| Crystal | Space group | Method | Atomic volume [Å^3/atom] |
|---|---|---|---|
| CHf4N3 | C2/m, monoclinic | CHGNet 0.3.0 (machine-learned potential) | 12 |
| tantalum silicide (TaSi) | P63/mmc, hexagonal | DFT-PBE | 21 |